DFT results

RhAl (Pm-3m), (111) surface, outer planes as cut: Al/Rh/Al/Rh at depths of 0.0/0.9/1.7/2.6 Å; optB88-vdW//rev-vdW-DF2 (remark: not checked against measurements); vacuum work function: 4.63 eV
YAG (Y$_{3}$Al$_{5}$O$_{12}$) (Ia-3d, No. 230), B atom occupying an Al lattice site (B$_{\mathrm{Al}}$), Wyckoff position 24d, coordinated by 4 O at an average distance of 1.77 Å; DD-RSH-CAM (remark: this charge state isn't settled); B–O nearest-neighbour bond length for charge +4: 1.32 Å; displacement of B from the lattice site in charge state +4: 0.65 Å; B–O nearest-neighbour bond length for charge +2: 1.40 Å; displacement of B from the lattice site in charge state +2: 0.42 Å; B–O nearest-neighbour bond length for charge +1: 1.47 Å; displacement of B from the lattice site in charge state +1: 0.19 Å
surface reaction CH$_{3}$C(C)CH$_{2}$_ads → CH$_{3}$C(C)CH_ads + H_ads on single-crystal Ru(0001); rev-vdW-DF2; C–H distance in the transition state, breaking bond: 1.59 Å; ν$_{imag}$ of the transition state (magnitude, slab frozen): 822 cm^-1; net Bader charge of the adsorbate at the transition state: -0.74 e; zero-point energy correction to the forward activation energy: -0.13 eV
regular B-N bond near the interface of h-BN on monolayer MoS2, 1.8 Å into the h-BN from interface 1, total charge 0, reaction: among the atoms of B-N + H2, a step that breaks H-H and forms B-H and N-H; HSE06+D3(BJ) (remark: one path at one site in one model; a more direct path may be much lower; an end point may not be fully relaxed; may include a change elsewhere in the stack; not checked against measurements); forward activation energy: 1.73 eV; reverse barrier: 0.55 eV
a free-standing (001) film of 6 cation layers cut from polar orthorhombic (Pca21) Hf0.5Zr0.5O2, polar axis c, Hf and Zr in alternate planes, with 1 × (O²⁻ added on the positive face and O²⁻ taken off on the negative face) per 26 Å² cell, faces named by its polarization as cut; HSE06 on r2SCAN+rVV10 geometries (remark: not checked against measurements; the film left that phase as it relaxed, and what it became depends on the search); slab energy in excess of the bulk crystal divided by the total area of both surfaces: 1.309 J/m2; total energy relative to the bulk m-phase (P21/c): 427.2 meV per cation; vacuum level offset ΔE$_{vac}$ (positive polar face minus negative polar face): 0.00 eV
1,3-dimethylimidazol-2-ylidene adsorbed on amorphous Al2O3 with 7.2 OH per nm², coverage 0.90 × 10¹⁴ cm⁻², molecular state; r2SCAN+rVV10 (remark: one small patch, and a learned potential made the glass; the surface is metastable, as it has a lower form); adsorption-induced deformation energy of the surface: 1.07 eV; deformation energy of the adsorbate: 0.11 eV; interaction energy of adsorbate and substrate frozen in their adsorbed geometries: -3.09 eV; nonlocal dispersion contribution to the adsorption energy: -0.39 eV
bare Al(111), intact adsorbed PH3, coverage 0.91 per nm²; r2SCAN on r2SCAN+rVV10 geometries; post-adsorption work function φ: 3.51 eV
bare a-InGaZnO$_{4}$ surface, Cl atom (bonded to Hf, and to In of the surface) of intact adsorbed HfCl4, adsorbed at an areal density of 0.86/nm²; HSE06 ΔSCF on r2SCAN+rVV10 geometries (remark: not checked against measurements; one small patch, and a learned potential made the glass); E$_{B}$(Cl 2p3/2) − E$_{B}$(Cl 2p3/2, Cl bonded to Hf in HfCl$_{4}$ gas): -1.25 eV
Ta(NMe2)5 adsorbed on bare RuAl(110), coverage 1.00 per nm², reacted: split into TaC8H24N4 (on Al and Ru), C2H5N (on Al and Ru) and H (on Ru), 1 Ta-N and 1 C-H bonds opened; r2SCAN+rVV10 (remark: this method missed its lab check; other products may be lower); reaction energy for chemisorption from the gas, with reaction at the surface (negative = exothermic): -3.24 eV
4H-SiC (P6$_{3}$mc, No. 186), W atom occupying a Si lattice site (W$_{\mathrm{Si}}$), +2 charged defect on a quasi-cubic Si site of the 4H lattice; DFT-PBEsol (remark: from a small supercell, whose images affect the defect strongly); smallest eigenvalue of the on-site force-constant matrix of W: 33.2 eV/Å²; intermediate principal value of the onsite force-constant tensor Φ$_{ii}$ of the tungsten atom: 39.5 eV/Å²; W self-force constant along the stiffest principal axis: 39.6 eV/Å²
sublimation 1/2 Ga2(C6H14NO)2(tBu)4(s) → GaC14H32NO(g) (C6H14NO has SMILES CC(C)(C)NCC[O-]), P21/c molecular crystal with 2 formula units in the primitive unit cell; PBE0-D4//rev-vdW-DF2 (remark: the same calculation in rev-vdW-DF2 missed its lab check on differences between like compounds); magnitude of the static lattice energy (vibrations neglected): 92.1 kJ mol⁻¹; enthalpy of sublimation at 298 K, estimated as the static sublimation energy minus 2RT: 87.1 kJ mol⁻¹
cubic Y$_{2}$O$_{3}$ (Ia-3, No. 206), vacant O site (Va$_{\mathrm{O}}$), total magnetization (μB): 0 for q = +2, 1 for q = +1; DFT-r2SCAN (remark: from an extrapolated curve; such barriers missed their lab check, and real ones can be far lower); classical barrier for electron capture at charge state +2 (configuration-coordinate diagram): 0.55 eV
Ni(PF$_{3}$)$_{3}$···NH$_{3}$ precursor complex on the gas-phase oxidative-addition pathway to NiH(NH$_{2}$)(PF$_{3}$)$_{3}$, spin singlet; PW6B95-D3(BJ)//ωB97X-D3(BJ) (remark: not checked against measurements); enthalpy relative to the separated reactants at 298 K: -87.7 kJ mol⁻¹
process e⁻ + InH(OH) → InH⁻ + OH (DEA, gas phase); PBE0-D3(BJ)//ωB97X-D3(BJ) (remark: not checked against measurements); thermochemical threshold at 0 K: 2.02 eV
am-In$_{2}$O$_{3}$, O atom (bonded to 4 In; 3.14 Å from the defect) at an O vacancy (charge 0; the missing O was bonded to 4 In; nearest metals In at 2.0 Å, In at 2.0 Å, In at 2.4 Å, In at 2.7 Å and In at 4.0 Å); DFT-r2SCAN (remark: not checked against measurements; a learned potential made the glass; it may ionize in a larger cell; with the core hole its sign may differ); initial-state oxygen 1s core-electron binding energy minus its mean value in the film without defects: 0.42 eV; initial-state O 1s core-level binding energy shift relative to the same atom in the defect-free structure: 0.00 eV
beta-Ta$_{2}$H, r²SCAN geometry, a < b < c setting; DFT-r2SCAN; product of bulk resistivity and electron mean free path for current along a, with constant mean free path: 7.93 ×10⁻¹⁶ Ω m²; ρ₀λ product along b (constant mean free path approximation): 9.72 ×10⁻¹⁶ Ω m²; c-axis ρ₀λ figure of merit in the constant-mean-free-path approximation: 9.90 ×10⁻¹⁶ Ω m²; ratio λ/⟨σ⟩ of mean free path to direction-averaged conductivity (constant λ): 9.09 ×10⁻¹⁶ Ω m²
Mg in place of Al at the 180° domain wall on (21-30) in wurtzite AlN, an IDB* with a kink every 2½ cells, whose step moves those kinks, charge -1, one defect per 123 Å² of wall; LDA on r2SCAN+rVV10 geometries (remark: not checked against measurements; uncorrected for its images' field, which can attract the wall); migration barrier for the domain-wall step through the defect, easier direction: 1.158 eV; domain-wall step barrier through the defect, harder direction: 1.165 eV; maximum cumulative energy rise as the domain wall passes the defect, easier direction: 1.527 eV; E$_{a}$ for domain-wall motion past the defect (overall, hard direction): 1.562 eV
C diffusion into the Al/Sc-terminated Al$_{3}$Sc(111) surface, 1.1 C nm⁻², initial state: lowest-energy site ≤ 2.15 Å deep, final state: lowest-energy site 2.15–4.3 Å deep; BEEF-vdW + harmonic transition-state theory on rescaled rev-vdW-DF2 geometries and vibrations (remark: not checked against measurements); log₁₀(k/s⁻¹) at 200 °C: -7.9; log₁₀(k/s⁻¹) at 300 °C: -4.2; log₁₀(k/s⁻¹) at 400 °C: -1.6
(-111)-oriented β-ZrF$_{4}$ surface, ligand transfer F* + BCl3 → Cl* + BFCl2, which hands Cl to a top Zr atom (originally bonded to 6 F), simulation cell with a 1.80 nm² cross-section parallel to the surface; r2SCAN+rVV10 (remark: not checked against measurements); reactant adsorption energy before reaction (negative means binding): -0.53 eV; ΔE (separated reactants → separated products): -0.33 eV; E(adsorbed products) − E(separated reactants): -0.77 eV; E$_{des}$ of the gaseous product: 0.44 eV
cubic IrAl (Pm-3m, No. 221), migration of the H interstitial, 1 × 10⁵ Pa H$_{2}$, excl. tunneling, ideal dilute solution assumed with no compound forming; PBEsol + harmonic transition-state theory on rescaled r2SCAN geometries and vibrations (remark: not checked against measurements; the real crystal is probably full of vacancies, unlike this ideal one); log10 P (permeability in atoms/m/s, T = 100 °C): -8.3; log10 P (permeability in atoms/m/s, T = 400 °C): 4.1; log10 P (permeability in atoms/m/s, T = 800 °C): 9.8
adsorbate-free Co (0001) facet, Si atom (in Cl2Si; bonded to 2 Cl, and to 3 Co of the surface) of reacted SiHCl3 (split into Cl2Si (on Co), H (on Co) and Cl (on Co)), adsorbed at an areal density of 1.19/nm²; r2SCAN ΔSCF on r2SCAN+rVV10 geometries (remark: its lab check passed, but had no case like this; other products may be lower); Si 2p3/2 binding energy (referenced to the Fermi level, calibrated to one measured line): 100.36 eV
beta-Si$_{3}$N$_{4}$ (P6$_{3}$/m, No. 176), Li atom occupying a Si lattice site (Li$_{\mathrm{Si}}$); DFT-HSE06 (remark: the host's gap may be too narrow); trap level E$_{t}$ − E$_{v}$ (0/−1): 0.83 eV; trap depth E$_{c}$ − E$_{t}$ (0/−1): 4.94 eV; trap level E$_{t}$ − E$_{v}$ (−1/−2): 1.47 eV; trap depth E$_{c}$ − E$_{t}$ (−1/−2): 4.29 eV; trap level E$_{t}$ − E$_{v}$ (−2/−3): 2.24 eV; trap depth E$_{c}$ − E$_{t}$ (−2/−3): 3.53 eV
one Ir atom on substrate-free monolayer 1H-TaS$_{2}$ with one vacant Ta site, at the relaxed adatom position; rev-vdW-DF2; net Bader charge of Ir: 0.17 e; Hirshfeld spin population of Ir, N↑ − N↓: 0.00 Bohr magnetons; net spin moment: 0 Bohr magnetons; nearest-neighbour Ir–S distance: 2.27 Å; nearest-neighbour Ir–Ta distance: 2.89 Å
polar o-Hf$_{0.5}$Zr$_{0.5}$O$_{2}$ with 6.25% of the cations replaced by Gd and 1.56% of the O sites left vacant as compensation, Hf$_{15}$Zr$_{15}$Gd$_{2}$O$_{63}$ SQS (one configuration), (001) film, in-plane strain 0% biaxial, single domain, long axis labelled 1, polarization axis labelled 3 with its sense taken from the fluorite parent; r2SCAN+rVV10 (remark: not checked against measurements); d$_{33}$,eff of a clamped film along the film normal: -4.12 pm/V